{"compound": "monoclinic hafnia", "system": "La_Hf-S_O complex, minimum-energy configuration at every charge state", "method": "DD-r2SCAN", "remark": "not checked against measurements", "relaxation volume in charge state +1 with the Fermi level at the valence band maximum [Å^3]": 18.8, "Ω_rel for q = +1 with EF at the conduction-band minimum [Å^3]": 20.0, "biaxial strain coefficient of the formation energy ((001) plane, tensile strain positive) in charge state +1, Fermi energy at the valence-band maximum [meV/%]": -515, "formation energy change per unit tensile strain under [100] uniaxial stress, q = +1, EF at the valence band maximum [meV/%]": -138}
{"compound": "substitutional H replacing one Si atom at a depth of 5.1 Å beneath the Si-terminated C49-TiSi2(021) surface", "system": "axes a < c < b, H sits at the side of the vacancy, whose formation is included", "method": "RPBE on rescaled rev-vdW-DF2 geometries", "remark": "the same calculation in rev-vdW-DF2 missed its lab check on pure metals; the real surface would probably be partly covered by its own adatoms", "ΔE_sub for H replacing Si, gas-phase ½ H2 and solid Si references [eV]": 1.91}
{"compound": "MgO (magnesia)", "system": "Cr_Mg defect, neutral defect with 4 unpaired electrons, concentration 1 × 10²⁰ cm⁻³, T = 300 K, RTA", "method": "PBEsol (partly with r2SCAN force constants) + T-matrix and Boltzmann transport", "remark": "the same calculation in r2SCAN missed its lab check; leaves out scattering by the defect's spin or reorientation; may not be converged in the phonon mesh; sensitive to a small gap between the defect's levels", "upper cutoff frequency for 50% of the cumulative phonon thermal conductivity [THz]": 6.2, "mean free path below which phonons carry 50% of the heat [nm]": 26}
{"compound": "gaseous Si(OH)2(OMe)", "system": "name: dihydroxo(methoxo)silicon", "method": "G0W0@ωB97X-D3(BJ)//ωB97X-D3(BJ)", "remark": "not checked against measurements", "IE of occupied level 13, numbered from the top with degenerate levels merged [eV]": 16.8, "IE of occupied level 14, numbered from the top with degenerate levels merged [eV]": 17.9, "IE of occupied level 15, numbered from the top with degenerate levels merged [eV]": 19.3, "IE of occupied level 16, numbered from the top with degenerate levels merged [eV]": 22.8, "IE of occupied level 17, numbered from the top with degenerate levels merged [eV]": 31.3, "IE of occupied level 18, numbered from the top with degenerate levels merged [eV]": 31.9}
{"compound": "amorphous gallium zinc oxide with an atomic Ga:Zn ratio of 1:2", "system": "O atom (bonded to 4 Zn; 3.34 Å from the defect) at an O vacancy holding one H (charge +1; as H on metal; the missing O was bonded to 4 Zn; nearest metals Zn at 1.7 Å, Zn at 2.0 Å, Zn at 2.2 Å, Zn at 2.7 Å and Zn at 3.2 Å)", "method": "LAK on r2SCAN geometries", "remark": "such values missed their lab check; a learned potential made the glass", "electric quadrupole coupling constant C_Q of the O-17 nucleus [MHz]": -2.55}
{"compound": "ordered Mg0.5Zn0.5O", "space_group": "Pmc2_1, #26", "system": "Pb_Mg defect, chemically ordered alloy", "method": "DD-RSH-CAM", "dNN(Pb–O) at q = +2 [Å]": 2.03, "Pb off-site displacement, q = +2 [Å]": 0.06, "dNN(Pb–O) at q = +1 [Å]": 2.16, "Pb off-site displacement, q = +1 [Å]": 0.02, "dNN(Pb–O) at q = 0 [Å]": 2.24, "Pb off-site displacement, q = 0 [Å]": 0.16}
{"compound": "individual Re atom on the (100) surface of Cu", "method": "transition-state theory on PBEsol with r2SCAN+rVV10's prefactor", "remark": "the same calculation in r2SCAN+rVV10 missed its lab check on barriers; functionals disagree on its spin", "rate constant k_hop(25 °C) per path, easiest direction [s⁻¹]": 0.0014, "rate constant k_hop(100 °C) per path, easiest direction [s⁻¹]": 1.6, "rate constant k_hop(250 °C) per path, easiest direction [s⁻¹]": 5000, "rate constant k_hop(400 °C) per path, easiest direction [s⁻¹]": 430000}
{"compound": "monoclinic HfO2(001) between Ti3AlC(001) electrodes", "system": "O atom (bonded to 1 Al at 1.90 Å and 2 Hf at 2.00 to 2.12 Å; 2.7 Å from the defect's centre; 1.9 Å into the monoclinic HfO2(001) from the electrode's outer plane) at a Ti vacancy (in the electrode's outer plane) in a stack", "method": "PBEsol ΔSCF on r2SCAN geometries", "remark": "atoms' shifts narrowly missed their lab check; one small model of the interface; atoms move off their sites; the stack's own moments are left out", "O 1s BE shift vs. the same atom without the defect [eV]": 0.26, "initial-state contribution to the O 1s core-level shift relative to the same atom without the defect [eV]": 0.14, "final-state component of the O 1s CLS vs. the same atom in the defect-free cell [eV]": 0.12}